Computed values

Be1 Ge1 N2 [Pmc2_1], (010) face | r2SCAN (remark: may be polar) | surface energy γ: 2.34 J/m2
Ba3Sc4O9 [R-3], (10-17) surface | r2SCAN | surface energy γ: 1.12 J/m2
uzonite (tetraarsenic pentasulfide), (111) face | r2SCAN+rVV10 | surface energy γ: 0.19 J/m2
ScAlO3 [C2/m], (100) surface | r2SCAN | surface energy γ: 0.69 J/m2
Cu2CdSiSeS3 [Cm], (111) surface | r2SCAN+rVV10 | surface energy γ: 0.65 J/m2
Sc1 Tc4 Zr1 [P6_3mc], (20-21) face | r2SCAN | surface energy γ: 2.60 J/m2
In3 Mg1 N3 O1 [Pmc2_1], (110) face | r2SCAN+rVV10 | surface energy γ: 1.50 J/m2
gamma-GeTe [Pnma], (101) surface | r2SCAN+rVV10 | surface energy γ: 0.39 J/m2